crystal; system; functional; mixing energy relative to isostructural Bi2Te3 and Bi2S3 sheets [meV atom⁻¹]
Bi4Te3S3; sheet; PET-OMat-S (machine-learned potential); 35.83